Simulation summary

Q: What does HSE give for As4Be4CaSr in P4/mmm?
A: The calculated band gap is 1.3 eV.

Q: What does r²SCAN give for MnNi5 in P2/m?
A: The energy of formation is -0.1 eV/atom.

Q: What does r²SCAN give for K3VMo3O13·2H2O in C2/m?
A: The density is 3.41 g/cm³, the energy above competing phases is 6 meV/atom and the cohesive energy is 4.93 eV/atom.

Q: What does r²SCAN give for C4HeZr8 in R-3m?
A: The net moment is 0.0 μB/atom.